First-principles data

DFT-PBEsol predicts that ⅔ H + ⅓ I on Si(111) at −2% strain has an energy change upon grafting of -0.268 eV per site.